Computed values

* TaCoNiCu in Pmmm: PET-OMat-S (machine-learned potential) formation energy -0.07 eV/atom
* ZnSb2 in Pna21: HSEsol+SOC volume 30.4 Å³/atom
* InAlPAs in Pmm2: rMS-RPBEl volume 24.7 Å³/atom
* CdI2-type hafnium(IV) selenide, [1-100]–[11-20] shear strain: +3.6%: mBEEF calculated band gap 0.69 eV; vs experiment: unstrained HfSe2 (CdI2 type, P-3m1): band gap = 1.13 eV (indirect, optical absorption)